[HISS] C6H8N2O2S (P21/c): theoretical smallest direct gap = 4.474 eV
[PBE0] orthorhombic Ag2In4BiSbTe4 (C222, #21): theoretical smallest direct gap = 0.769 eV
[B3LYP] monoclinic K2Sn2O5 (C2/m, #12): theoretical smallest direct gap = 3.193 eV, median energy of the optical transitions = 10.53 eV
[HSE] Pb2SnZnSe4 (Pm), on the lattice of Pb2SnZnS4: theoretical smallest direct gap = 1.710 eV, median energy of the optical transitions = 4.567 eV
[HSE] MgZnHg2Te4 (I-42m), +1% biaxial strain in the (001) plane: theoretical smallest direct gap = 1.134 eV, energy relative to the unstrained cell = 0.912 meV/atom, mean in-plane stress, positive in tension = 0.456 GPa
[HSE] monoclinic MgZnBiSbN4 (Pc, #7), +1% biaxial strain in the (001) plane: theoretical smallest direct gap = 2.304 eV, median energy of the optical transitions = 5.471 eV
[GGA-PBEsol] delafossite LaCuO2 (R-3m), -1.6% biaxial strain in the (10-10) plane: theoretical smallest direct gap = 2.268 eV
[GGA-PBEsol] orthorhombic InWN3 (Pmc21, #26): theoretical smallest direct gap = 1.071 eV
[HSE] rhombohedral Ag2TiBr6 (R-3, #148): theoretical smallest direct gap = 2.091 eV
[HSE06@PBE] trigonal MgCd2Se3 (P3m1, #156), on the lattice of MgCd2S3: theoretical smallest direct gap = 2.245 eV
[HSE06@PBE] monoclinic ordered HfMo0.5W0.5O5 (Pm, #6), +1% biaxial strain in the (001) plane: theoretical smallest direct gap = 2.822 eV
[LDA] C16H15 (P-1), at 1.5 GPa: theoretical smallest direct gap = 1.259 eV
[HSE] tetragonal Cs2SnBrI3 (I4mm, #107): theoretical smallest direct gap = 1.369 eV
[HSE] rhombohedral BaSnO3 (R-3, #148): theoretical smallest direct gap = 4.903 eV [experiment: BaSnO3 (Pm-3m): smallest direct gap = 3.5 eV (single crystal, onset of direct absorption, approximate, ellipsometry)]
[HSE] vacancy-ordered double perovskite Rb2SeBr6, at 8 GPa: theoretical smallest direct gap = 2.487 eV, hole mass (harmonic mean over directions) = 0.916 m_e
[GW (G0W0 from PBEsol)] triclinic C2H8ClNOGe (P-1, #2): theoretical smallest direct gap = 6.615 eV
[DD-r²SCANH] SrO2 (Pnma), +1.5% biaxial strain in the (010) plane, other dimensions held: theoretical smallest direct gap = 6.692 eV
[r²SCAN] monoclinic ordered Cd2Sn0.5Si0.5O4 (P2/m, #10), at 6 GPa: theoretical smallest direct gap = 1.494 eV
[GW (G0W0 from PBEsol)] rhombohedral AuVF6 (R-3, #148), +1% uniaxial strain along [0001]: theoretical smallest direct gap = 2.592 eV
[PBEsol+D3(BJ)] monoclinic SrCd2H6 (C2/m, #12): theoretical smallest direct gap = 1.770 eV
[DD-RSH-CAM] 21H-SiC (P3m1, #156), -1.5% biaxial strain in the (0001) plane: theoretical smallest direct gap = 4.008 eV [experiment: unstrained SiC (3C, F-43m): smallest direct gap = 6.0 eV (298 K)]
[vdW-DF2] NaBaCoH6 (F-43m): theoretical smallest direct gap = 1.955 eV
[DD-r²SCANH] trigonal GeSeO (P31, #144): theoretical smallest direct gap = 3.422 eV
[HSE] Hf2Zr2SSe7 (P3m1): theoretical smallest direct gap = 1.848 eV